[r²SCAN+SOC] cubic ScAgZn2 (space group Fm-3m), (110) surface plane, 18.0 Å thick film: density of electronic states g(E) within roughly 0.2 eV on either side of the Fermi level = 0.360 states/eV per atom